{"compound": "interstitial O near the monoclinic HfO2(001)/amorphous SiO2 interface", "system": "6.3 Å into the monoclinic HfO2 from interface 1, bonded to 3 Hf + 1 O at charge +2, bonded to 3 Hf at charge -2", "method": "HSE06", "remark": "one site in one model; shallow levels aren't counted; the defect moves or rebonds away from this site; its depth differs with its charge", "stable charge with the Fermi level at the VBM of monoclinic HfO2 [e]": 2, "stable charge with the Fermi level at the CBM of monoclinic HfO2 [e]": -2}